First-principles data

| Compound | Symmetry | Case | Functional | Remark | Result |
|---|---|---|---|---|---|
| corundum (Al2O3) | - | W_Al | DD-RSH-CAM | this charge state isn't settled | nearest-neighbor W-O distance (charge state 0) 2.04 Å; displacement of W from the lattice site in charge state 0 0.01 Å; nearest-neighbor W-O distance (charge state -1) 2.11 Å; displacement of W from the lattice site in charge state -1 0.15 Å; nearest-neighbor W-O distance (charge state -2) 2.11 Å; displacement of W from the lattice site in charge state -2 0.09 Å |
| monoclinic ZrO2 | P2_1/c | W_i | DFT (r2SCAN) | - | nearest-neighbor W-O distance (charge state +6) 1.88 Å; nearest-neighbor W-O distance (charge state +5) 1.92 Å; nearest-neighbor W-O distance (charge state +4) 1.87 Å; nearest-neighbor W-O distance (charge state +3) 2.04 Å; nearest-neighbor W-O distance (charge state +2) 2.07 Å; nearest-neighbor W-O distance (charge state +1) 2.09 Å |
| ZnInGaO4 | R3m | W_In | hybrid DFT (HSE06) | - | nearest-neighbor W-O distance (charge state +3) 1.88 Å; displacement of W from the lattice site in charge state +3 0.11 Å; nearest-neighbor W-O distance (charge state +2) 1.94 Å; displacement of W from the lattice site in charge state +2 0.05 Å; nearest-neighbor W-O distance (charge state +1) 2.03 Å; displacement of W from the lattice site in charge state +1 0.02 Å |
| monoclinic HfO2 | P21/c | interstitial W | DFT (r2SCAN) | - | nearest-neighbor W-O distance (charge state +6) 1.89 Å; nearest-neighbor W-O distance (charge state +5) 1.92 Å; nearest-neighbor W-O distance (charge state +3) 2.05 Å; nearest-neighbor W-O distance (charge state +2) 2.07 Å; nearest-neighbor W-O distance (charge state +1) 2.10 Å; nearest-neighbor W-O distance (charge state 0) 2.11 Å |